First-principles data

* wurtzite ZnO with Cd on 8.33% of the cation sites, (0001) film at 0% biaxial strain, one quasi-random Zn44Cd4O48 cell: r2SCAN (remark: not checked against measurements) kt2 (electromechanical coupling) 8.5 %
* wurtzite AlN with Be on 4.17% of the cation sites and Ti on 4.17% of the cation sites, stress-free, one quasi-random Al44Be2Ti2N48 cell: r2SCAN (remark: the same calculation in r2SCAN+rVV10 missed its lab check) kt2 (electromechanical coupling) 6.6 %
* wz-ZnS with a cation-site Mg concentration of 50%, stress-free, Zn24Mg24S48 SQS supercell, one configuration: r2SCAN (remark: not checked against measurements) kt2 (electromechanical coupling) 2.1 %
* wz-GaN with a cation-site Cr concentration of 4.17%, stress-free, Ga46Cr2N48 SQS supercell, one configuration: r2SCAN+rVV10 (remark: not checked against measurements; the gap is narrow, which makes responses unsure) kt2 (electromechanical coupling) 2.0 %